Compound, Theory, Remark, Result
"In₂O₃–GeO₂ glass (73.9 mol% In₂O₃, 26.1 mol% GeO₂)", r2SCAN+rVV10, a learned potential made the glass, "minimum thermal conductivity at 300 K (Cahill-Pohl model) 0.89 W m⁻¹ K⁻¹; κ_min (Cahill-Pohl, high-T limit) 0.99 W m⁻¹ K⁻¹; longitudinal wave velocity 4.99 km s⁻¹; transverse elastic wave velocity 2.46 km s⁻¹"
Al₀.₆₂Si₀.₃₈O₀.₇₉N₀.₆ glass, r2SCAN+rVV10, a learned potential made the glass; this method failed its lab check; its conductivities tend to be low, 600 K thermal conductivity by the Allen-Feldman (AF) method 1.61 W m⁻¹ K⁻¹
Ag₇Sb₃₅Se₅₈ glass (at.%), r2SCAN+rVV10, a learned potential made the glass; this method failed its lab check; its conductivities tend to be low, Allen-Feldman thermal conductivity at 300 K 0.185 W m⁻¹ K⁻¹; 300 K thermal diffusivity 0.134 mm²/s
Fe₆₂Ga₁₇B₂₁ glass (at.%), DFT-r2SCAN, a learned potential made the glass, density (d) 7.336 g/cc; average atomic coordination 11.82; average bond length 2.484 Å; energy of formation ΔEf -0.007 eV per atom
amorphous InGaO3, r2SCAN+rVV10, a learned potential made the glass, phonon heat capacity Cv(500 K) in the harmonic approximation 0.481 kJ/(kg K); phonon heat capacity Cv(600 K) in the harmonic approximation 0.497 kJ/(kg K)
Ge₅Sb₃₃Te₆₂ glass (at.%), r2SCAN+rVV10, a learned potential made the glass, average Z*(Ge) 2.46 e; average Z*(Sb) 3.49 e; average Z*(Te) -2.02 e
"Al₂O₃–WO₃ glass (73.9 mol% Al₂O₃, 26.1 mol% WO₃)", r2SCAN+rVV10, a learned potential made the glass, "minimum thermal conductivity at 300 K (Cahill-Pohl model) 1.2 W m⁻¹ K⁻¹; κ_min (Cahill-Pohl, high-T limit) 1.4 W m⁻¹ K⁻¹; longitudinal wave velocity 6.26 km s⁻¹; transverse elastic wave velocity 3.48 km s⁻¹"
Ge₄₈Si₁₂Se₄₀ glass (at.%), r2SCAN with HSE06's shift, a learned potential made the glass, optical constant n at 1550 nm 3.901